Simulation summary

Task: estimate the PBEsol on HSE06 geometries result for C on O's site next to S on O's site in monoclinic HfO2 (P21/c) (charge +1, spin 1/2, on the O site with 3 Hf at a mean 2.08 Å and the O site with 3 Hf at a mean 2.08 Å, about C1 symmetry, nucleus: Hf with 6 O at 2.04 to 2.23 Å and 1 C at 2.37 Å, 2.37 Å from the atom with the most spin) (remark: the isotropic part lacks core polarization).
Answer: isotropic hyperfine coupling constant of ¹⁷⁷Hf 58.6 MHz and ¹⁷⁷Hf dipolar HFC A$_{dip}$ (A∥ = A$_{iso}$ + 2A_dip) 7.14 MHz

Task: estimate the DD-PBE0 on HSE06 geometries result for a pair made of a substitutional nitrogen impurity at the oxygen site and a substitutional fluorine impurity at the oxygen site in hafnon (hafnium silicate) (charge -1, spin 1/2, about Cs symmetry, nucleus: Hf with 1 N at 2.08 Å, 6 O at 2.11 to 2.32 Å and 1 F at 2.29 Å, 3.37 Å from the atom with the most spin) (remark: this charge is never the stable one; the isotropic part lacks core polarization).
Answer: isotropic hyperfine coupling constant of ¹⁷⁷Hf 31.5 MHz and ¹⁷⁷Hf dipolar HFC A$_{dip}$ (A∥ = A$_{iso}$ + 2A_dip) 1.59 MHz

Task: estimate the PBEsol on HSE06 geometries result for Sr on Hf's site next to a vacancy of O in HfZrO4 (Pc) (polar orthorhombic phase, Hf and Zr in alternate (001) planes, charge +1, spin 1/2, on the O site with 2 Hf and 1 Zr at a mean 2.11 Å, about C1 symmetry, nucleus: Hf with 8 O at 2.05 to 2.83 Å, 2.83 Å from the atom with the most spin) (remark: this charge is never the stable one; the isotropic part lacks core polarization).
Answer: isotropic hyperfine coupling constant of ¹⁷⁷Hf -7.43 MHz and ¹⁷⁷Hf dipolar HFC A$_{dip}$ (A∥ = A$_{iso}$ + 2A_dip) -0.30 MHz

Q: What does hybrid DFT (HSE06) give for Al on Si's site next to Hf on Si's site in beta-Si3N4 (P63/m) (charge 0, spin 1/2, about Cs symmetry, nucleus: Hf with 5 N at 1.97 to 2.78 Å, part of the defect, 2.02 Å from the atom with the most spin) (remark: the isotropic part lacks core polarization)?
A: The isotropic hyperfine coupling constant of ¹⁷⁷Hf is -26.5 MHz and the ¹⁷⁷Hf dipolar HFC A$_{dip}$ (A∥ = A$_{iso}$ + 2A_dip) is 5.33 MHz.

Task: estimate the r2SCAN on HSE06 geometries result for a pair made of a substitutional hafnium impurity at the silicon site and a substitutional hafnium impurity at the silicon site in quartz (silica) (No. 154) (charge +1, spin 1/2, about C1 symmetry, nucleus: Hf with 4 O at 1.90 to 2.08 Å, part of the defect, 2.08 Å from the atom with the most spin) (remark: the isotropic part lacks core polarization).
Answer: isotropic hyperfine coupling constant of ¹⁷⁷Hf -25.2 MHz and ¹⁷⁷Hf dipolar HFC A$_{dip}$ (A∥ = A$_{iso}$ + 2A_dip) 4.17 MHz

Q: What does r2SCAN on HSE06 geometries give for a substitutional hafnium impurity at the magnesium site in MgO (magnesium oxide) (No. 225) (charge +1, spin 1/2, about D4h symmetry, nucleus: Hf with 6 O at 2.08 to 2.17 Å, part of the defect and with the most spin) (remark: hardly checked against measurements for such a metal; the orbital term is left out, and may be large; the isotropic part lacks core polarization)?
A: The isotropic hyperfine coupling constant of ¹⁷⁷Hf is -95.9 MHz and the ¹⁷⁷Hf dipolar HFC A$_{dip}$ (A∥ = A$_{iso}$ + 2A_dip) is -15.2 MHz.

Task: estimate the PBEsol on HSE06 geometries result for a pair made of a substitutional nitrogen impurity at the oxygen site and a substitutional hafnium impurity at the yttrium site in cubic yttrium oxide (No. 206) (charge -1, spin 1/2, on the Y site with 6 O at a mean 2.28 Å, about C1 symmetry, nucleus: Hf with 1 N at 2.03 Å and 5 O at 2.09 to 2.35 Å, part of the defect, 3.58 Å from the atom with the most spin) (remark: hardly checked against measurements for such a metal; the isotropic part lacks core polarization).
Answer: isotropic hyperfine coupling constant of ¹⁷⁷Hf 15.6 MHz and ¹⁷⁷Hf dipolar HFC A$_{dip}$ (A∥ = A$_{iso}$ + 2A_dip) -0.11 MHz